PBEsol run on ZrInAl intermetallic [I4₁/amd, No. 141] finished: ΔHf = -0.44 eV per atom
HSE06 run on LiScGeO4 [Pnma] finished: ΔHf = -2.59 eV per atom
r²SCAN run on NbNi2Al5 [I4/mmm] finished: ΔHf = -0.56 eV per atom
r²SCAN run on Y₄HfN₅ (yttrium hafnium nitride) [C2/m, No. 12] finished: ΔHf = -1.98 eV per atom